(010) surface of YF₃, top Y atom (originally bonded to 8 F) carrying 1 CH3 (the surface has 1 F fewer), 1.66 nm² cell | r²SCAN+rVV10 | Bader charge of the Y atom: 2.37 e | total Bader charge of the ligands: -0.67 e | Δz(Y), outward positive: 0.00 Å | length of the shortest bond between Y and a surface atom: 2.24 Å | number of remaining Y–surface bonds: 7